Simulation summary

| Compound | System | Functional | Remark | Lower limit of log10 of the uptake rate on H-terminated Ge over that on Si3N4 (250 °C) | Lower limit of log10 of the uptake rate on H-terminated Ge over that on Si3N4 (400 °C) | Lower limit of log10 of the uptake rate on H-terminated Ge over that on Si3N4 (550 °C) | Upper limit of log10 of the uptake rate on H-terminated Ge over that on Si3N4 (250 °C) | Upper limit of log10 of the uptake rate on H-terminated Ge over that on Si3N4 (400 °C) | Upper limit of log10 of the uptake rate on H-terminated Ge over that on Si3N4 (550 °C) |
|---|---|---|---|---|---|---|---|---|---|
| Ge(100)-(2×1), with one H on each dimer atom versus amorphous Si3N4 with 4.3 NH2 and 4.3 NH per nm² | initial uptake of MoF6 with no inhibitor, precursor gas at 10 Pa | transition-state theory on HSE06-D3(BJ)//r²SCAN+rVV10 (no better than guessing on published processes) | r2SCAN+rVV10 missed its lab check on sticking probabilities; first steps on ideal surfaces, not a film's selectivity; one patch of a glass that a learned potential made; the limits are for a further step that takes 1 s or no time; the slab has a lower form; this approach missed its lab check on selectivity; uptake on H-terminated Ge may be too low | -11.6 | -8.7 | -6.8 | -7.1 | -5.1 | -3.9 |